crystal & space group & theory & remark & offset of the lowest direct gap above the band gap computed with DD-r²SCANH [eV] \\
\hline
BaPbTi2O6 & Amm2 & DD-r2SCANH with spin-orbit coupling & - & 0.00 \\
NaErF4 & I41/amd, tetragonal & DD-r2SCANH & 4f levels left out & 0.00 \\
Hg2Sb3Cl & C2/c, monoclinic & DD-r2SCANH with spin-orbit coupling & - & 0.30 \\
K4Sn3Se8 & Ccce, orthorhombic & DD-r2SCANH with spin-orbit coupling & - & 0.00 \\
α-cristobalite SiO2 & P41212 & DD-r2SCANH & - & 0.00 \\
spinel CdRh2O4 & - & DD-r2SCANH with spin-orbit coupling & - & 0.00 \\
Li2CdCl4 & Imma, orthorhombic & DD-r2SCANH with spin-orbit coupling & - & 0.00 \\
SOF2 & P21/c, monoclinic & DD-r2SCANH & - & 0.06 \\